- amorphous gallium zinc oxide with an atomic Ga:Zn ratio of 5:1, O atom (bonded to 2 Ga; 2.38 Å from the defect) at interstitial H (charge -1; as a hydroxyl; nearest metals Zn at 2.5 Å, Ga at 2.5 Å, Zn at 2.6 Å, Ga at 2.8 Å and Ga at 3.0 Å): r²SCAN (remark: such values missed their lab check; a learned potential made the glass; metals trap two of the electrons) ¹⁷O quadrupole coupling C_Q (eQV_zz/h) 5.65 MHz, quadrupolar asymmetry parameter η<sub>Q</sub> 0.62
- amorphous indium zinc oxide with an atomic In:Zn ratio of 1:2, O atom (bonded to 1 In and 3 Zn; 3.19 Å from the defect) at an O vacancy holding one H (charge +1; as H on metal; the missing O was bonded to 1 In and 3 Zn; nearest metals Zn at 1.9 Å, Zn at 2.0 Å, In at 2.3 Å, Zn at 2.6 Å and Zn at 3.4 Å): HSE06 on r2SCAN geometries (remark: such values missed their lab check; a learned potential made the glass) ¹⁷O quadrupole coupling C_Q (eQV_zz/h) 4.18 MHz
- amorphous In-Ga-Zn-O (In:Ga:Zn = 1:3:6), O atom (bonded to 1 Ga and 2 Zn at 1.82 to 1.97 Å), defect-free, quenched sample 6: r²SCAN (remark: such values missed their lab check; a learned potential made the glass; the sign means little, as η is near 1) ¹⁷O quadrupole coupling C_Q (eQV_zz/h) -4.59 MHz, quadrupolar asymmetry parameter η<sub>Q</sub> 0.90
- amorphous indium gallium oxide with an atomic In:Ga ratio of 2:1, O atom (bonded to 1 In and 2 Ga; 3.86 Å from the defect) at an O vacancy holding two H (charge +2; as one H on metal and a hydroxyl; the missing O was bonded to 1 In and 2 Ga; nearest metals Ga at 1.8 Å, Ga at 2.0 Å, In at 2.6 Å, In at 3.3 Å and In at 3.3 Å): LAK on r2SCAN geometries (remark: such values missed their lab check; a learned potential made the glass; includes a lasting rearrangement of the glass) ¹⁷O quadrupole coupling C_Q (eQV_zz/h) 5.22 MHz
- amorphous indium zinc oxide with an atomic In:Zn ratio of 2:1, O atom (bonded to 3 In and 1 Zn; 2.69 Å from the defect) at an O vacancy with one H 2.8 Å away (charge -1; as H on metal; the missing O was bonded to 3 In; the metals nearest to the vacant site are In at 1.4 Å, Zn at 2.0 Å, Zn at 2.4 Å, In at 2.5 Å and Zn at 3.2 Å): HSE06 on r2SCAN geometries (remark: such values missed their lab check; a learned potential made the glass; the structure isn't a minimum in HSE06; it may ionize in a larger cell; metals trap two of the electrons, and in HSE06 such forms are almost never as stable as charge +1; the sign means little, as η is near 1) ¹⁷O quadrupole coupling C_Q (eQV_zz/h) -3.19 MHz
- InGaZnO<sub>4</sub> (amorphous, low density, 5.24 g/cm³), O atom (bonded to 2 Ga and 1 Zn; 2.52 Å from the defect) at an O vacancy with one H 4.2 Å away (charge -1; as H on metal; the missing O was bonded to 2 In and 1 Zn; the metals nearest to the vacant site are In at 1.6 Å, In at 1.8 Å, Zn at 2.2 Å, Zn at 2.6 Å and In at 3.4 Å): HSE06 on r2SCAN geometries (remark: such values missed their lab check; a learned potential made the glass; metals trap two of the electrons, and in HSE06 such forms are almost never as stable as charge +1) ¹⁷O quadrupole coupling C_Q (eQV_zz/h) 5.02 MHz
- amorphous In2O3, O atom (bonded to 3 In; 3.75 Å from the defect) at an O vacancy holding one H (charge +1; as H on metal; the missing O was bonded to 4 In; nearest metals In at 2.0 Å, In at 2.3 Å, In at 2.4 Å, In at 2.8 Å and In at 4.0 Å): LAK on r2SCAN geometries (remark: such values missed their lab check; a learned potential made the glass) ¹⁷O quadrupole coupling C_Q (eQV_zz/h) 5.25 MHz
- amorphous In-Ga-Zn-O (In:Ga:Zn = 5:1:6), O atom (bonded to 1 In and 3 Zn; 3.14 Å from the defect) (the lower in coupling of 2 such) at an O vacancy (charge 0; the missing O was bonded to 1 In, 1 Ga and 2 Zn; nearest metals Ga at 1.4 Å, Zn at 1.6 Å, Zn at 1.7 Å, In at 2.7 Å and Zn at 3.3 Å): LAK on r2SCAN geometries (remark: such values missed their lab check; a learned potential made the glass) ¹⁷O quadrupole coupling C_Q (eQV_zz/h) -2.53 MHz
- amorphous In-Ga-Zn-O (In:Ga:Zn = 1:4:1), O atom (bonded to 3 Ga; 3.66 Å from the defect) at interstitial H (charge -1; as a hydroxyl; nearest metals Ga at 2.4 Å, Ga at 2.7 Å, In at 2.8 Å, In at 3.0 Å and Ga at 3.1 Å): HSE06 on r2SCAN geometries (remark: such values missed their lab check; a learned potential made the glass; metals trap two of the electrons, and in HSE06 such forms are almost never as stable as charge +1) ¹⁷O quadrupole coupling C_Q (eQV_zz/h) 4.44 MHz
- amorphous gallium zinc oxide with an atomic Ga:Zn ratio of 1:5, O atom (bonded to 1 Ga and 2 Zn; 3.33 Å from the defect) at an O vacancy holding one H (charge +1; as H on metal; the missing O was bonded to 1 Ga and 2 Zn; nearest metals Ga at 1.7 Å, Zn at 1.9 Å, Zn at 2.1 Å, Ga at 3.2 Å and Zn at 3.2 Å): LAK on r2SCAN geometries (remark: such values missed their lab check; a learned potential made the glass) ¹⁷O quadrupole coupling C_Q (eQV_zz/h) 4.39 MHz
- amorphous Ga<sub>2</sub>O<sub>3</sub>, O atom (bonded to 3 Ga; 2.72 Å from the defect) at an O vacancy with one H 2.5 Å away (charge -1; as H on metal; the missing O was bonded to 3 Ga; the metals nearest to the vacant site are Ga at 1.1 Å, Ga at 1.6 Å, Ga at 2.5 Å, Ga at 3.1 Å and Ga at 3.4 Å): LAK on r2SCAN geometries (remark: such values missed their lab check; a learned potential made the glass; metals trap two of the electrons) ¹⁷O quadrupole coupling C_Q (eQV_zz/h) 6.09 MHz
- amorphous In-Ga-Zn oxide (In:Ga:Zn = 3:1:1), O atom (bonded to 3 In and 1 Zn at 1.97 to 2.24 Å), defect-free, quenched sample 8: HSE06 on r2SCAN geometries (remark: such values missed their lab check; a learned potential made the glass) ¹⁷O quadrupole coupling C_Q (eQV_zz/h) -1.69 MHz
- amorphous indium zinc oxide with an atomic In:Zn ratio of 1:5, O atom (bonded to 4 Zn; 2.94 Å from the defect) at an O vacancy (charge +2; the missing O was bonded to 4 Zn; nearest metals Zn at 1.9 Å, Zn at 2.2 Å, Zn at 2.5 Å, Zn at 2.5 Å and Zn at 3.3 Å): r²SCAN (remark: such values missed their lab check; a learned potential made the glass) ¹⁷O quadrupole coupling C_Q (eQV_zz/h) 3.77 MHz, quadrupolar asymmetry parameter η<sub>Q</sub> 0.28
- amorphous In-Ga-Zn oxide (In:Ga:Zn = 2:1:3), O atom (bonded to 2 In and 2 Zn at 2.03 to 2.20 Å), defect-free, quenched sample 6: r²SCAN (remark: such values missed their lab check; a learned potential made the glass) ¹⁷O quadrupole coupling C_Q (eQV_zz/h) 2.93 MHz, quadrupolar asymmetry parameter η<sub>Q</sub> 0.15
- amorphous In-Ga-Zn-O (In:Ga:Zn = 2:1:1), O atom (bonded to 2 In and 1 Ga; 3.42 Å from the defect) at an O vacancy (charge +2; the missing O was bonded to 2 In, 1 Ga and 1 Zn; nearest metals In at 2.1 Å, Ga at 2.4 Å, In at 2.7 Å, Zn at 2.7 Å and In at 3.5 Å): LAK on r2SCAN geometries (remark: such values missed their lab check; a learned potential made the glass) ¹⁷O quadrupole coupling C_Q (eQV_zz/h) 4.77 MHz
- amorphous In-Ga-Zn-O (In:Ga:Zn = 2:3:1), O atom (bonded to 1 In, 1 Ga and 1 Zn; 2.59 Å from the defect) at an O vacancy (charge 0; the missing O was bonded to 2 In and 2 Ga; nearest metals Ga at 1.6 Å, In at 2.0 Å, In at 2.2 Å, Ga at 2.2 Å and Zn at 3.5 Å): r²SCAN (remark: such values missed their lab check; a learned potential made the glass) ¹⁷O quadrupole coupling C_Q (eQV_zz/h) 2.60 MHz, quadrupolar asymmetry parameter η<sub>Q</sub> 0.65
- amorphous indium gallium oxide with an atomic In:Ga ratio of 1:1, O atom (bonded to 2 In and 1 Ga; 2.58 Å from the defect) at an O vacancy with one H 2.1 Å away (charge -1; as H on metal; the missing O was bonded to 1 In and 2 Ga; the metals nearest to the vacant site are Ga at 1.4 Å, In at 1.7 Å, Ga at 2.5 Å, Ga at 3.4 Å and Ga at 3.4 Å): HSE06 on r2SCAN geometries (remark: such values missed their lab check; a learned potential made the glass; the structure isn't a minimum in HSE06; metals trap two of the electrons, and in HSE06 such forms are almost never as stable as charge +1) ¹⁷O quadrupole coupling C_Q (eQV_zz/h) 4.69 MHz
- amorphous indium gallium oxide with an atomic In:Ga ratio of 3:1, O atom (bonded to 4 In; 3.75 Å from the defect) at an O vacancy (charge +2; the missing O was bonded to 3 In; nearest metals In at 2.2 Å, In at 2.3 Å, In at 2.4 Å, Ga at 3.6 Å and Ga at 3.8 Å): LAK on r2SCAN geometries (remark: such values missed their lab check; a learned potential made the glass; includes a lasting rearrangement of the glass) ¹⁷O quadrupole coupling C_Q (eQV_zz/h) 2.49 MHz
- amorphous indium gallium oxide with an atomic In:Ga ratio of 1:5, O atom (bonded to 3 Ga at 1.89 to 2.02 Å), defect-free, quenched sample 8: r²SCAN (remark: such values missed their lab check; a learned potential made the glass) ¹⁷O quadrupole coupling C_Q (eQV_zz/h) 4.89 MHz, quadrupolar asymmetry parameter η<sub>Q</sub> 0.29
- amorphous gallium zinc oxide with an atomic Ga:Zn ratio of 1:2, O atom (bonded to 2 Ga and 1 Zn; 2.83 Å from the defect) at an O vacancy holding one H (charge -1; as H on metal; the missing O was bonded to 1 Ga and 3 Zn; nearest metals Zn at 1.8 Å, Zn at 1.9 Å, Zn at 1.9 Å, Ga at 2.3 Å and Zn at 3.2 Å): r²SCAN (remark: such values missed their lab check; a learned potential made the glass; metals trap two of the electrons, and in HSE06 such forms are almost never as stable as charge +1) ¹⁷O quadrupole coupling C_Q (eQV_zz/h) 4.94 MHz, quadrupolar asymmetry parameter η<sub>Q</sub> 0.42
- amorphous indium zinc oxide with an atomic In:Zn ratio of 5:1, O atom (bonded to 4 In; 3.03 Å from the defect) at interstitial H (charge +1; as a hydroxyl; nearest metals In at 2.6 Å, In at 2.6 Å, In at 2.6 Å, In at 2.8 Å and In at 3.4 Å): HSE06 on r2SCAN geometries (remark: such values missed their lab check; a learned potential made the glass; the sign means little, as η is near 1) ¹⁷O quadrupole coupling C_Q (eQV_zz/h) -1.23 MHz
- amorphous In-Ga-Zn-O (In:Ga:Zn = 3:2:1), O atom (bonded to 2 In, 1 Ga and 1 Zn; 3.25 Å from the defect) at interstitial H (charge -1; as a hydroxyl; nearest metals Ga at 2.3 Å, Ga at 2.6 Å, Zn at 2.6 Å, Ga at 2.7 Å and In at 2.9 Å): r²SCAN (remark: such values missed their lab check; a learned potential made the glass; it may ionize in a larger cell; metals trap two of the electrons, and in HSE06 such forms are almost never as stable as charge +1) ¹⁷O quadrupole coupling C_Q (eQV_zz/h) 3.75 MHz, quadrupolar asymmetry parameter η<sub>Q</sub> 0.53
- amorphous In-Ga-Zn-O (In:Ga:Zn = 2:1:2), O atom (bonded to 1 In and 3 Zn; 3.47 Å from the defect) at an O vacancy (charge 0; the missing O was bonded to 1 In, 1 Ga and 1 Zn; nearest metals Ga at 1.7 Å, Zn at 1.8 Å, Zn at 2.6 Å, In at 2.9 Å and Ga at 3.7 Å): r²SCAN (remark: such values missed their lab check; a learned potential made the glass) ¹⁷O quadrupole coupling C_Q (eQV_zz/h) -2.22 MHz, quadrupolar asymmetry parameter η<sub>Q</sub> 0.36
- amorphous gallium zinc oxide with an atomic Ga:Zn ratio of 2:1, O atom (bonded to 3 Ga and 1 Zn; to 2 Ga and 1 Zn without the defect; 3.73 Å from the defect) at interstitial H (charge -1; as a hydroxyl; nearest metals Ga at 2.4 Å, Zn at 2.5 Å, Zn at 2.6 Å, Zn at 2.6 Å and Ga at 2.7 Å): HSE06 on r2SCAN geometries (remark: such values missed their lab check; a learned potential made the glass; metals trap two of the electrons; includes a lasting rearrangement of the glass) ¹⁷O quadrupole coupling C_Q (eQV_zz/h) 3.39 MHz
- amorphous indium zinc oxide with an atomic In:Zn ratio of 1:3, O atom (bonded to 1 In and 3 Zn; 3.54 Å from the defect) at an O vacancy holding one H (charge -1; as H on metal; the missing O was bonded to 1 In and 3 Zn; nearest metals In at 1.5 Å, Zn at 1.8 Å, Zn at 1.9 Å, Zn at 2.2 Å and In at 3.3 Å): r²SCAN (remark: such values missed their lab check; a learned potential made the glass; it may ionize in a larger cell; metals trap two of the electrons, and in HSE06 such forms are almost never as stable as charge +1) ¹⁷O quadrupole coupling C_Q (eQV_zz/h) -1.46 MHz, quadrupolar asymmetry parameter η<sub>Q</sub> 0.48
- amorphous Ga-Zn oxide (Ga:Zn = 1:1), O atom (bonded to 2 Ga and 1 Zn; 3.99 Å from the defect) at interstitial H (charge -1; as a hydroxyl; nearest metals Ga at 2.5 Å, Zn at 2.6 Å, Zn at 2.8 Å, Zn at 2.8 Å and Ga at 3.1 Å): HSE06 on r2SCAN geometries (remark: such values missed their lab check; a learned potential made the glass; metals trap two of the electrons; includes a lasting rearrangement of the glass) ¹⁷O quadrupole coupling C_Q (eQV_zz/h) 4.74 MHz
- amorphous In-Ga-Zn-O (In:Ga:Zn = 4:1:1), O atom (bonded to 3 In and 1 Ga at 1.89 to 2.54 Å), defect-free, quenched sample 6: HSE06 on r2SCAN geometries (remark: such values missed their lab check; a learned potential made the glass) ¹⁷O quadrupole coupling C_Q (eQV_zz/h) -3.27 MHz
- amorphous In-Ga-Zn-O (In:Ga:Zn = 10:1:1), O atom (bonded to 3 In at 2.05 to 2.11 Å), defect-free, quenched sample 5: r²SCAN (remark: such values missed their lab check; a learned potential made the glass) ¹⁷O quadrupole coupling C_Q (eQV_zz/h) 4.64 MHz, quadrupolar asymmetry parameter η<sub>Q</sub> 0.08
- amorphous indium gallium oxide with an atomic In:Ga ratio of 1:2, O atom (bonded to 2 In and 2 Ga; to 1 In and 2 Ga without the defect; 3.57 Å from the defect) at an O vacancy with one H 3.6 Å away (charge -1; as H on metal; the missing O was bonded to 1 In and 2 Ga; the metals nearest to the vacant site are In at 1.5 Å, Ga at 1.7 Å, In at 2.5 Å, Ga at 3.0 Å and Ga at 3.3 Å): LAK on r2SCAN geometries (remark: such values missed their lab check; a learned potential made the glass; metals trap two of the electrons, and in HSE06 such forms are almost never as stable as charge +1) ¹⁷O quadrupole coupling C_Q (eQV_zz/h) 2.19 MHz